PET-MAD-S 1.6+D3(BJ) (machine-learned potential) predicts that rock-salt SrO in Fm-3m has a bulk modulus of 93 GPa. Experiment gives it a bulk modulus of 90.6 GPa (isothermal, powder XRD compression).